Simulation summary

compound, case, functional, remark, result
V_N carrying 2 extra H atoms near the Si3N4/Si(001) heterointerface, "0.3 Å deep in a-Si3N4, measured from interface 1", HSE06 hybrid DFT, one site in one model; the carrier is trapped on other atoms nearby; the defect moves or rebonds away from this site; the passivant doesn't stay bonded at the defect; a nearby site is lower; a lower state of another sort isn't counted; includes a wider rearrangement of the stack; not checked against measurements, "E_b relative to 2 free H atoms (positive if bound), at fixed charge q = 0 6.38 eV"
"missing O atom with 2 H atoms added, near the boundary of amorphous La2O3 on amorphous SiO2", "0.5 Å deep in a-La2O3, measured from interface 1", HISS, one site in one model; a nearby site is lower; a lower state of another sort isn't counted; includes a wider rearrangement of the stack; a lower structure may be missing; the passivant doesn't stay bonded at the defect; an unsure charge correction; not checked against measurements, "E_bind(2 H) referenced to free atoms, positive for binding, at E_F = E_V of a-La2O3 12.01 eV; binding energy against dissociation into 2 free H atoms (positive = bound), at E_F = E_V + E_g/2 of amorphous La2O3 6.66 eV"